First-principles data

| Crystal | Case | Method | Remark | Result |
|---|---|---|---|---|
| bare α-Al2O3 (0001) substrate | O atom (bonded to N, and to Al of the surface) of intact adsorbed N2O, coverage 0.73 per nm² | PBEsol ΔSCF on r2SCAN+rVV10 geometries | not checked against measurements; less sure, as electrons probably drifted into a level that the hole pulls down | chemical shift ΔE_b of the oxygen 1s binding energy relative to oxygen bonded to nitrogen in N2O vapour -0.20 eV |
| (111) surface of silicon with every outermost atom terminated by a single fluorine atom | etch step (*Si)SiF3 + HCl(g) → *SiH + SiClF3(g) (HCl breaking the last Si-Si back bond; once the site has reacted with 2 F2), 1.15 nm² cell | HSE06-D3(BJ)//r2SCAN+rVV10 | not checked against measurements; an adsorbed atom starts beneath the surface; may include the relief of strain in an etched pit; other bonds change too; the product probably lies well above its usual form | reaction energy ΔE_r (free reactants → free products) -0.73 eV |
| a-In–Ga–Zn–O with cation ratio In:Ga:Zn = 1:3:2 | O atom (neighbours Ga at 1.84 Å (which has 4 O), Zn at 1.88 Å (4 O), Ga at 1.91 Å (5 O); 3.22 Å from the defect) at interstitial H (charge -1; as H on metal; nearest metals Zn at 1.9 Å, In at 1.9 Å, Ga at 2.6 Å, In at 2.8 Å and Zn at 2.8 Å) | r2SCAN ΔSCF | not checked against measurements; a learned potential made the glass; usually not the lowest form at this charge; includes a lasting rearrangement of the glass; without the cell's charged background, about 0.2 eV higher per unit of positive charge | O 1s core-level shift (CLS) from the mean O binding energy in the pristine film 0.26 eV |
| reaction GeH2(g) → GeH(g) + H(g) | - | ωB97M-V//ωB97X-D3(BJ) | not checked against measurements | energy required to break the bond at T = 0 K 2.90 eV |
| water-induced Ge–Si bond scission in aqueous Ge(SiH3)2F-SiH3 (a molecular model of SiGe) | 3 further explicit waters, in pure water, an alternative to the lowest path found, direct path with no adduct | ωB97M-V/C-PCM//B3LYP-D4 | this method missed its lab check; ωB97M-V's barriers for Ge and SiGe are far above those from measured etch rates | overall free-energy barrier ΔG‡ (25 °C, largest climb from the reactants or any earlier minimum) 177.4 kJ/mol |
| cleavage of the Si–N bond by aqueous F⁻ in the Si(OH)3-N(CH3)2 cluster model of SiCN | 3 further explicit waters, etchant at 1 mol/L, associative path | LC-ωPBE-D3(BJ)/SMD//B3LYP-D4 | this method missed its lab check; the change with temperature is unreliable; ωB97M-V's Si-N barriers are far below those from measured etch rates | log10 of the Eyring rate constant per bond (s⁻¹) at 80 °C and 1 M etchant 2.8 |
| bare Mo(110) versus dried amorphous SiO2, with strained, exposed Si and 1.4 free OH per nm² | initial uptake of MoCl5 after the inhibitor aniline (100 Pa; a layer with a one-molecule gap in each cell wherever it stays), precursor at 10 Pa | transition-state theory on rev-vdW-DF2//r2SCAN+rVV10 (no better than guessing on published processes) | this method missed its lab check on sticking probabilities; first steps on ideal surfaces, not a film's selectivity; one patch of a glass that a learned potential made; the slab has a lower form; this approach missed its lab check on selectivity; uptake on Mo(110) may be too high; uptake on dried SiO2 is rough | log10 of the uptake rate on Mo(110) over that on dried SiO2 (250 °C) 0.0; log10 of the uptake rate on Mo(110) over that on dried SiO2 (400 °C) 0.0 |
| pre-reactive complex for gas-phase ligand exchange between TaF5 and SiH(CH3)3 to form TaHF4 and SiF(CH3)3 | singlet | PBE0-D3(BJ)//ωB97X-D3(BJ) | not checked against measurements | relative enthalpy at 298 K (vs. separated reactants) -43.4 kJ/mol |